Calculated properties

[MS2] CoI2, sheet, on the lattice of CdI2: IP = 6.3 eV
[MS2] Sn2SeTe, sheet, +2.4% biaxial strain in its plane: IP = 4.5 eV
[r2SCAN] SnO2, sheet: IP = 8.7 eV
[HSE06] americium(III) oxybromide (AmOBr), 2D form, isotropic in-plane strain of +0.75%: IP = 6.6 eV
[r2SCAN+rVV10] SnSeTe, 2D form, isotropic in-plane strain of +1%: IP = 5.7 eV
[HSE06@PBE] ordered Sb₂S₁.₅Se₁.₅, 2D form, isotropic in-plane strain of +2% (remark: doubtful): IP = 6.0 eV
[HSE06@PBE] WMoS3Te, sheet, +0.8% biaxial strain in its plane (remark: doubtful): IP = 6.0 eV
[PBEsol] ordered W₀.₅Mo₀.₅O₃, 2D form (remark: doubtful): IP = 8.2 eV
[TASK] anhydrous magnesium chloride (MgCl₂), 2D form, isotropic in-plane strain of -0.5%: IP = 8.9 eV
[HSE06@PBE] aluminium monoselenide (AlSe), 2D form, isotropic in-plane strain of +1%: IP = 6.2 eV
[LDA] ScSbSe₃, 2D form, isotropic in-plane strain of +1.6% (remark: doubtful): IP = 6.5 eV
[r2SCAN] indium(II) telluride (InTe), 2D form, at the lattice parameters of InSe: IP = 5.1 eV
[r2SCAN] ordered Hf₀.₂₅Zr₀.₂₅Ti₀.₅Se₂, 2D form, uniaxial strain ε_yy = +1%, y in-plane and ⊥ shortest lattice vector: IP = 5.7 eV
[HISS] ordered Hf₀.₇₅Ti₀.₂₅S₂, 2D form, isotropic in-plane strain of +1.5%: IP = 7.4 eV
[PBEsol] BiSbTe₃, 2D form: IP = 5.1 eV
[WC] CdSnSeTe, sheet, +2% biaxial strain in its plane (remark: doubtful): IP = 5.2 eV
[r2SCAN] ordered As₂S₁.₅Te₁.₅, 2D form, isotropic in-plane strain of +1.5% (remark: doubtful): IP = 6.2 eV
[PBEsol+U] yttrium triiodide (YI₃), 2D form: IP = 5.8 eV
[PBEsol+D3] SnGeS4, sheet, on the lattice of SnGeSe4: IP = 6.7 eV
[N12-SX] Ga2Si2P3Br3, sheet (remark: doubtful): IP = 6.4 eV
[rVV10] C₃NH₅Cl, 2D form: IP = 6.8 eV
[PBEsol] SnMgSSe, 2D form, isotropic in-plane strain of +2.25% (remark: doubtful): IP = 5.7 eV
[PBEsol] Sn₃S₄Se₂, 2D form, isotropic in-plane strain of +3%: IP = 6.4 eV
[PBEsol] ordered GeSe₀.₅Te₀.₅, 2D form, isotropic in-plane strain of -1.5% (remark: doubtful): IP = 4.0 eV
[PBEsol] As₅P, 2D form (remark: doubtful): IP = 4.1 eV
[HSE06] ordered GeS₁.₅Se₀.₅, 2D form, at the lattice parameters of Sn₂S₃Se: IP = 7.1 eV
[r2SCAN] Ga2Te3, sheet: IP = 4.8 eV
[SCAN] stannic sulfide (SnS₂), 2D form, isotropic in-plane strain of +1%: IP = 7.2 eV
[LDA] zinc(II) chloride (ZnCl₂), 2D form, isotropic in-plane strain of +1.5%: IP = 7.9 eV
[r2SCAN] GeSb2Te4, sheet, +1% uniaxial strain along a shortest lattice vector (remark: doubtful): IP = 5.2 eV
[HSE06] CoCrS₂Br₂, 2D form, uniaxial Δa/a_0 = +2% at fixed transverse dimensions, with a the shortest lattice vector: IP = 6.7 eV